Simulation summary

C at the Σ9 (114)[1-10] symmetric tilt grain boundary in fcc Cu, interstitial, 0.92 solute atoms per nm²
functional: r2SCAN meta-GGA
remark: a lower structure may exist
minimum C-Cu distance: 1.96 Å
Bader charge on the carbon solute: -1.03 e
GB expansion along the plane normal, referenced to the clean GB: 0.04 Å

Al3Sc [Pm-3m], neutral scandium vacancy (V_Sc), removed Sc referred to the pure element
functional: PBEsol on rescaled r2SCAN geometries
remark: not checked against measurements
E_form: 2.49 eV

Si0.5Ge0.5(100)-(2×1) slab with one Cl adsorbed on each atom of the surface dimers, AsH3 adsorbed, 1.22 nm² cell
functional: HSE06-D3(BJ)//r2SCAN+rVV10
remark: not checked against measurements; one random arrangement of the alloy
non-dissociative adsorption energy (negative if bound): -0.21 eV

fluorinated monoclinic HfO2(001) surface bearing 7.6 bridging F/nm², after 5.7 O/nm² were each substituted by 2 F, 1.05 nm² cell
functional: r2SCAN+rVV10
remark: the starting surface has a lower form
nbb,broken per simulation cell: 0.0

CoSi [P213], free-standing 0.66 nm thick (100) film, 12 atomic layers, both faces Co/Si-terminated and cut 0.87 Å above the next Co/Si layer, 300 K, current along the more conductive in-plane <100> axis
functional: r2SCAN meta-GGA
remark: not checked against measurements; magnetic here, unlike the bulk, perhaps spuriously; functionals differ widely on its moments
width-normalized ballistic conductance at ΔEF = -0.2 eV: 3.61 G₀/nm
width-normalized ballistic conductance at ΔEF = -0.1 eV: 3.90 G₀/nm
width-normalized ballistic conductance at ΔEF = +0.1 eV: 2.85 G₀/nm
width-normalized ballistic conductance at ΔEF = +0.2 eV: 2.68 G₀/nm

Ru(10-11): Ru(CH3C(CH)C(CH2)CH3)(CO)3* -> Ru(CO)3* + CH3C(CH)C(CH2)CH3*
functional: r2SCAN+rVV10//rev-vdW-DF2
remark: the same calculation in rev-vdW-DF2 missed its lab check
intrinsic activation energy of the surface step, from the adsorbed reactant: 0.19 eV

low-density a-InGaZnO4 (ρ = 5.24 g/cm³), O atom (bonded to 2 In and 1 Ga at 1.79 to 2.11 Å), defect-free, quenched sample 4
functional: r2SCAN with semicore states
remark: such values missed their lab check; a learned potential made the glass
¹⁷O quadrupole coupling constant (C_Q): 5.76 MHz

SiH4 adsorbed on Mo(111)
functional: detailed balance with unit sticking on optB88-vdW//rev-vdW-DF2
remark: the same calculation in rev-vdW-DF2 missed its lab check on binding energies; some starts fell apart, so it may be short-lived
log10(k_des/s⁻¹) at 200 °C: 1.1
log10(k_des/s⁻¹) at 300 °C: 3.5
log10(k_des/s⁻¹) at 400 °C: 5.1

methylated amorphous SiO2 as a model for SiOCH, with 2.8 Si–CH3 nm⁻² and 1.4 OH nm⁻², reaction C4H10O3P* + H2O → BuPO3H2 + OH* at a full inhibitor layer of butylphosphonic acid (bound by BuPO3H2 + OH* → PC4H10O3* + H2O; 0.7 per nm²), 1.45 nm² cell
functional: r2SCAN+rVV10
remark: one patch of a glass that a learned potential made; the slab may have a lower form
d(O–Si) of the new bond in the product: 1.62 Å

atomic P adsorbed on Si-terminated Mo3Si(110)
functional: optB88-vdW//rev-vdW-DF2
remark: the same calculation in rev-vdW-DF2 missed its lab check
E_form using PH3 gas and H2 gas as references: -1.25 eV

TiC [Fm-3m], interstitial platinum atom (Pt_i)
functional: PBEsol on r2SCAN geometries
remark: not checked against measurements; it pushes an atom of C off its site
dissolution energy of Pt, referenced to bulk Pt: 6.87 eV

Si, chlorine-antimony pair (Cl_i–Sb_Si), net spin 1 μB at charge +1 and 0 μB at charge 0, in a metastable form at charge 0
functional: HISS
remark: one charge is never the lowest (negative U); the pair isn't bound at some charges
mass-weighted displacement ΔQ between charge states +1 and 0: 6.50 amu^½ Å
ΔR_max between charge states +1 and 0: 0.90 Å